Computed values

With r²SCAN, we obtain for KIr3Te8 (P-1) a volume of 29.8 Å³/atom.

Calculations on WP6F18 (R-3) with r2SCAN+rVV10 yield a bulk modulus of 16 GPa.

With r²SCAN, we obtain for Hg2ZnTe3 (Cc) a density of 7.14 g/cm³, an energy above competing phases of 6 meV/atom and a cohesive energy of 1.85 eV/atom.

With r²SCAN, we obtain for TbTa4Fe10Al5 (I4/mmm) a volume of 13.9 Å³/atom.